First-principles data

When NbRuP [F-43m] is calculated with PET-MAD-S 1.6 (machine-learned potential), the longitudinal speed of sound in a polycrystal is 6.121 km/s, the transverse speed of sound in a polycrystal is 3.135 km/s and the elastic Debye temperature is 406.6 K. When ordered AlP0.2Sb0.8 [R3m] is calculated with rMS-RPBEl, the mean electron mass is 0.19 m_e. We ran r2SCAN+D3(BJ) on Cd3Sc3As3SeS2 [Cm] (remark: doubtful) and found that its hole mass (harmonic mean over directions) is 1.690 m_e. We ran PET-OMAD-S (machine-learned potential) on Ga5N2As2Sb [R3m] and found that its bulk modulus is 77 GPa.